Computed values

When N<sub>O</sub> in α-aluminum(III) oxide (charge 0, spin 1/2, about C2 symmetry, nucleus: O with 4 Al at 1.86 to 2.02 Å, 2.69 Å from the atom with the most spin, mean of 2 alike) is calculated with PBEsol on HSE06 geometries, the ¹⁷O isotropic hyperfine coupling constant is -10.8 MHz, the oxygen-17 anisotropic hyperfine constant b, defined by A∥ = a + 2b is -8.34 MHz, the ¹⁷O C<sub>Q</sub> is 2.26 MHz and the Voronoi atomic spin population ρ is 0.051 electrons.
We ran RPBE//rev-vdW-DF2 on the reaction CH<sub>3</sub>C(C)CH<sub>3</sub>* + O* → CH<sub>3</sub>C(C)CH<sub>2</sub>* + OH* on the Ru(0001) surface and found that its E<sub>act</sub> vs. separately adsorbed reactants is 1.30 eV.
We ran ωB97M-V/SMD//B3LYP-D4 with 12 explicit outer waters and a learned potential's vibrations on the aqueous conversion of [Pb(C2O4)(H2O)3] (square pyramidal, singlet, ligand bound by 2 carboxyl O) to [Pb(C2O4)(H2O)4] (octahedral, singlet, ligand bound by 2 carboxyl O) (balanced by liquid water; ligand, in any protonation state: oxalate) (remark: not checked against measurements; unsure by about 10 kJ/mol) and found that its standard Gibbs free energy change at 25 °C is 11.0 kJ mol⁻¹.
We ran RPBE//r2SCAN+rVV10 on the reaction HfCp2Me2 → Hf(C5H5)Me2* + C5H5* (HfCp2Me2 = bis(cyclopentadienyl)dimethylhafnium) on bare (100) face of TiN (surface cell area 1.16 nm²) (remark: r2SCAN+rVV10 missed its lab check on barriers) and found that its activation energy E<sub>a</sub> referenced to the adsorbed state is 1.87 eV and its saddle-point energy relative to the isolated reactants is 2.32 eV.
We ran scalar-relativistic LDA on an isolated pair of neutral Ti and Rb atoms (lowest electronic state found, head-on collision, by centre-of-mass energy) (remark: not checked against measurements) and found that its minimum interatomic separation R<sub>min</sub> in a collision at 1 eV is 2.062 Å, its minimum interatomic separation R<sub>min</sub> in a collision at 3 eV is 1.875 Å, its minimum interatomic separation R<sub>min</sub> in a collision at 10 eV is 1.620 Å, its minimum interatomic separation R<sub>min</sub> in a collision at 30 eV is 1.357 Å, its minimum interatomic separation R<sub>min</sub> in a collision at 100 eV is 1.059 Å and its minimum interatomic separation R<sub>min</sub> in a collision at 300 eV is 0.809 Å.
We ran r2SCAN on Zn<sub>Al</sub> in wurtzite aluminium nitride (P6<sub>3</sub>mc) (total spin moment of 2 μB in the +1 charge state and 1 μB in the 0 charge state) (remark: one charge would lose its carrier to a band; from an extrapolated curve; such values missed their lab check) and found that its relaxation energy in charge state +1, from the equilibrium geometry of charge state 0 is 0.32 eV and its HR factor, q = +1, starting at the q = 0 geometry is 4.9.
We ran transition-state theory on r2SCAN+rVV10 on the reaction O-H* + TiCl4 → O-TiCl3* + HCl at a full inhibitor layer of acetic acid (bound by AcOH + OH* → C2H3O2* + H2O; 4.1 per nm²), less one molecule per cell, on amorphous TiO2 with 4.1 OH per nm² (1.46 nm² cell, gas at 10 Pa) (remark: not checked against measurements; one patch of a glass that a learned potential made; with estimated vibrations) and found that its log10 of the site-normalised net rate (s⁻¹) at 150 °C, parallel reactions not considered is 4.2, its log10 of the site-normalised net rate (s⁻¹) at 250 °C, parallel reactions not considered is 3.8 and its log10 of the site-normalised net rate (s⁻¹) at 350 °C, parallel reactions not considered is 3.3.
We ran LAK on interstitial N in a stack of amorphous SiO<sub>2</sub> between TiN(001) electrodes with 1.7 extra O per nm² (separation of 2.0 Å from the electrode's top atomic plane facing interface 1, areal concentration 8.6×10¹³ cm⁻²) (remark: one site in one model) and found that its Bader electron transfer from the defect to the electrode is -1.60 and its atoms-in-molecules (AIM) net charge on the nitrogen atom is -1.70 e.
We ran r2SCAN+rVV10 on a surface Zr atom (bonded to 6 O, and to Br of the adsorbate; 1.7 Å below the adsorbate-free surface's top heavy atom) beside reacted HBr (split into Br (on Zr) and H (on O)) on hydroxyl-covered monoclinic ZrO<sub>2</sub>(-111) with a bridging OH density of 4.5 × 10¹⁴ cm⁻² (0.75 nm⁻² coverage) (remark: other products may be lower) and found that its shortest Zr–O bond is 2.08 Å, its length of the longest zirconium–oxygen bond is 2.26 Å and its distance from surface Zr to the bonded Br atom of the adsorbate is 2.79 Å.
When an O atom (bonded to 2 In and 2 Zn at 1.98 to 2.16 Å) in indium zinc oxide (amorphous, 1 In per 1 Zn) (defect-free, melt-quenched sample 2) is calculated with HSE06 on r2SCAN geometries (remark: such values missed their lab check; a learned potential made the glass), the ¹⁷O quadrupole coupling C_Q (eQV_zz/h) is 1.84 MHz.
When the gas-phase reaction BMe2(NEt2) → BMe2(NHEt) + C2H4 is calculated with r2SCAN-D4//PBE0-D3(BJ) (remark: not checked against measurements), the enthalpy of activation at 298 K (one step) is 330.4 kJ mol⁻¹.
We ran r2SCAN-D4//ωB97X-D3(BJ) on the gas-phase dipolar dissociation e⁻ + Pd(O<sub>2</sub>CH) → Pd⁺ + O<sub>2</sub>CH⁻ + e⁻ (remark: not checked against measurements) and found that its thermodynamic energy threshold E<sub>thr</sub> at 0 K is 8.25 eV.
We ran ωB97X-D3(BJ) on the pre-reaction complex of the gas-phase ligand exchange RuF5 + Al(CH3)3 → Ru(CH3)F4 + Al(CH3)2F (total spin 3/2) and found that its molar entropy at 298 K and 1 bar referenced to the isolated reactants is -138.8 J/(mol K), its net Hirshfeld charge on the first reactant moiety is -0.40 e and its net spin population (α − β) on the first reactant moiety is 2.01.
We ran r2SCAN on F at a vacancy trap site in cubic aluminium (Fm-3m) (F coordinated by 3 Al) and found that its smallest ħω of the three localized F modes in a rigid host lattice is 31 meV, its energy quantum of the second-highest of the three localised fluorine vibrations with the host held fixed is 33 meV and its highest vibrational mode energy ħω of F (host atoms fixed) is 33 meV.
We ran r2SCAN+rVV10 on adsorbed Ir cluster of size n = 6 on Cu(100) (lowest-energy geometry found, no chemical reaction with the support) (remark: this method missed its lab check; a larger cell may hold a lower, longer shape; rests on an intact structure that is metastable against reacting with the surface) and found that its fragmentation energy into adsorbed clusters of 3 and 3 atoms is 2.36 eV.
We ran rev-vdW-DF2 on HF on Al/Ni-terminated NiAl(110) and found that its ΔZPVE on adsorption is 0.02 eV, its Bader charge on the adsorbate (net) is -0.13 e, its adsorption-induced work function change at a coverage of one adsorbate per 0.94 nm² is 0.08 eV and its wavenumber of the stiffest harmonic adsorbate mode is 3321 cm-1.
When the Al + In system (two neutral atoms in free space) (ΔE = E<sub>pair</sub> − ΣE_atom, lowest electronic state identified) is calculated with scalar-relativistic Hartree-Fock (remark: not checked against measurements), the interatomic potential energy U(r) at r = 0.2 Å is 11323.1 eV, the interatomic potential energy U(r) at r = 0.25 Å is 6968.6 eV, the interatomic potential energy U(r) at r = 0.3 Å is 4624.4 eV, the interatomic potential energy U(r) at r = 0.35 Å is 3225.8 eV, the interatomic potential energy U(r) at r = 0.4 Å is 2282.6 eV and the interatomic potential energy U(r) at r = 0.45 Å is 1639.3 eV.
When the gas-phase reaction CH2NCCH → CH2N + CHC is calculated with a collision-limit estimate on ωB97M(2)//PBE0-D3(BJ) with Lindemann falloff (remark: not checked against measurements), the decadic logarithm of the maximum rate coefficient in s⁻¹ at 300 °C in 100 Pa of N<sub>2</sub> is -23.6.
When Mo-substitutional P in freestanding ML 2H-MoTe<sub>2</sub> is calculated with HSE06 (remark: not checked against measurements), the formation energy when neutral (from black P and bcc Mo) is 3.41 eV.
When AlFI(a) → AlI(a) + F(a) on CoAl(110)-Al/Co is calculated with harmonic transition-state theory on rev-vdW-DF2 (remark: this method missed its lab check on barriers; a bond is so stretched that an adsorbate may be little more than its pieces), the log₁₀ of the forward rate constant k<sub>f</sub> (s⁻¹) at 200 °C is -3.0, the log₁₀ of the forward rate constant k<sub>f</sub> (s⁻¹) at 300 °C is -0.3 and the log₁₀ of the forward rate constant k<sub>f</sub> (s⁻¹) at 400 °C is 1.7.
We ran r2SCAN on HSE06 geometries on the O<sub>i</sub>–O<sub>i</sub> center in 4H-carborundum (P6<sub>3</sub>mc) (4H polytype, charge -1, spin 1/2, about C1 symmetry, nucleus: C with 4 Si at 1.87 to 1.92 Å, 4.56 Å from the atom with the most spin) (remark: this charge is never the stable one) and found that its Voronoi atomic spin population ρ is 0.064 electrons.
We ran B2GP-PLYP-D3(BJ)//ωB97X-D3(BJ) on gaseous PH2Me (name: methylphosphine) (remark: not checked against measurements) and found that its adiabatic ionisation energy is 8.82 eV.
When hydrolysis of Si(OH)<sub>2</sub>F–OSi(OH)<sub>3</sub> (a cluster mimicking SiO<sub>2</sub>) at the Si–O bond promoted by NH<sub>3</sub>(aq) (1 M etchant, 3 more waters treated explicitly, associative channel) is calculated with r2SCAN-D4/SMD//B3LYP-D4 (remark: this method missed its lab check), the Gibbs free energy of the product complex relative to the separated reactants at 25 °C is 2.1 kJ mol⁻¹.
When a surface Co atom (bonded to 7 Si, and to N of the adsorbate; 0.6 Å below the adsorbate-free surface's top heavy atom) beside intact adsorbed N2O on (111)-oriented CoSi<sub>2</sub> with a bare surface ending in the atomic planes Si, Co, Si (0.91 nm⁻² coverage) is calculated with r2SCAN ΔSCF on r2SCAN+rVV10 geometries (remark: its lab check passed, but had no case like this; at best metastable, as a reacted form is lower), the XPS chemical shift of Co 2p3/2 from the substrate component is 0.07 eV, the initial-state term of ΔE<sub>B</sub>(Co 2p3/2) relative to the substrate line is 0.16 eV and the final-state term of ΔE<sub>B</sub>(Co 2p3/2) relative to the substrate peak is -0.09 eV.